First-principles data

| compound | symmetry | theory | result |
|---|---|---|---|
| Sr2RhPd3As4 | P-4m2 | r2SCAN meta-GGA | nearest neighbours (Pd–As) 2.53 Å; nearest neighbours (Rh–As) 2.54 Å; nearest neighbours (Sr–As) 3.32 Å |
| Cr2Ni6Pt | C2/m | r2SCAN meta-GGA | nearest neighbours (Ni–Ni) 2.43 Å; nearest neighbours (Cr–Ni) 2.44 Å; nearest neighbours (Ni–Pt) 2.55 Å |
| Hf3NiRh2Al3 | P-62m | r2SCAN meta-GGA | nearest neighbours (Ni–Al) 2.44 Å; nearest neighbours (Rh–Al) 2.73 Å; nearest neighbours (Hf–Rh) 2.74 Å |
| KHg2GaBr4 | Fddd | r2SCAN+rVV10 | nearest neighbours (Ga–Br) 2.33 Å; nearest neighbours (K–Br) 3.23 Å; nearest neighbours (Hg–Hg) 3.89 Å |
| Na3PuCl8 | P2 | r2SCAN+U | nearest neighbours (Pu–Cl) 2.61 Å; nearest neighbours (Cl–Cl) 2.67 Å; nearest neighbours (Na–Cl) 2.72 Å |
| ordered AlSb0.75As0.25 | P-43m | r2SCAN+rVV10 | nearest neighbours (Al–As) 2.51 Å; nearest neighbours (Al–Sb) 2.65 Å |
| Cr3FeP4 | Pm | r2SCAN meta-GGA | nearest neighbours (Fe–P) 2.29 Å; nearest neighbours (Cr–P) 2.32 Å |
| Ca2NiZn7 | P-4m2 | r2SCAN meta-GGA | nearest neighbours (Ni–Zn) 2.46 Å; nearest neighbours (Zn–Zn) 2.46 Å; nearest neighbours (Ca–Zn) 3.11 Å |
| CuScF5 | C2/c | r2SCAN+U | nearest neighbours (Cu–F) 1.88 Å; nearest neighbours (Sc–F) 1.99 Å |
| Sr2ZnSnN | P21/m | r2SCAN+rVV10 | nearest neighbours (Zn–N) 1.89 Å; nearest neighbours (Sr–N) 2.54 Å; nearest neighbours (Zn–Sn) 2.64 Å |
| La2GeBi | Cmcm | r2SCAN+rVV10 | nearest neighbours (Ge–Ge) 2.92 Å; nearest neighbours (La–Bi) 3.18 Å |
| Y6TiBi2 | P-62m | r2SCAN+rVV10 | nearest neighbours (Y–Ti) 3.01 Å; nearest neighbours (Y–Bi) 3.22 Å |
| Na6InCl8 | Fm-3m | r2SCAN meta-GGA | nearest neighbours (In–Cl) 2.76 Å; nearest neighbours (Na–Cl) 2.82 Å |
| C8H4Cu3IN8 | C2/m | r2SCAN+rVV10 | nearest neighbours (C–H) 1.08 Å; nearest neighbours (N–N) 1.30 Å; nearest neighbours (C–N) 1.34 Å; nearest neighbours (C–C) 1.39 Å; nearest neighbours (Cu–N) 1.87 Å; nearest neighbours (Cu–I) 2.69 Å |
| V3O5F | P2/m | r2SCAN+U | nearest neighbours (V–O) 1.75 Å; nearest neighbours (V–F) 2.07 Å |
| Sc4Ni3Zn | P4/mmm | r2SCAN meta-GGA | nearest neighbours (Sc–Ni) 2.73 Å; nearest neighbours (Sc–Zn) 2.80 Å |
| SrPd3Au2 | P6/mmm | r2SCAN meta-GGA | nearest neighbours (Pd–Au) 2.75 Å; nearest neighbours (Sr–Au) 3.19 Å |
| Li3Ag3CuF8 | C2/m | r2SCAN meta-GGA | nearest neighbours (Cu–F) 1.88 Å; nearest neighbours (Li–F) 2.01 Å; nearest neighbours (Ag–F) 2.26 Å |
| Sc2Pt2Al3Si | Cm | r2SCAN meta-GGA | nearest neighbours (Pt–Si) 2.48 Å; nearest neighbours (Pt–Al) 2.52 Å; nearest neighbours (Sc–Pt) 2.74 Å |
| Rb2CaPbF6 | Fm-3m | r2SCAN meta-GGA | nearest neighbours (Ca–F) 2.22 Å; nearest neighbours (Pb–F) 2.40 Å; nearest neighbours (Rb–F) 3.27 Å |
| NaLiMn(CO3)(PO4) | P21 | r2SCAN+U | nearest neighbours (C–O) 1.25 Å; nearest neighbours (P–O) 1.53 Å; nearest neighbours (Li–O) 1.91 Å; nearest neighbours (Mn–O) 1.91 Å; nearest neighbours (Na–O) 2.25 Å |
| InGa4Bi | F-43m | r2SCAN meta-GGA | nearest neighbours (Ga–Ga) 2.84 Å; nearest neighbours (Ga–Bi) 3.35 Å; nearest neighbours (In–Ga) 3.35 Å |
| VW4Cr3 | P4/mmm | r2SCAN meta-GGA | nearest neighbours (W–Cr) 2.61 Å; nearest neighbours (V–W) 2.65 Å |
| Sc4Pt2Au | R-3m | r2SCAN meta-GGA | nearest neighbours (Sc–Pt) 2.73 Å; nearest neighbours (Sc–Au) 2.88 Å |